Simulation summary

r²SCAN+rVV10 run on O(2×1)/Mo(110) with threefold-hollow adsorption at θ_O = 0.5, surface Mo atom (bonded to O and 10 Mo; 1.2 Å below the surface's top heavy atom; one of 8 alike) finished: interatomic distance between bonded Mo and O atoms = 2.02 Å, shortest Mo–Mo bond length = 2.60 Å, longest Mo-Mo bond distance = 3.18 Å